Sb at the Σ5 (310)[001] symmetric tilt grain boundary in fcc Cu, substituting for Cu 2.1 Å from the boundary plane, one solute atom per 0.81 nm² by r2SCAN (remark: this method missed its lab check) → impurity segregation energy with respect to the substitutional position in bulk Cu (negative = attractive) -0.38 eV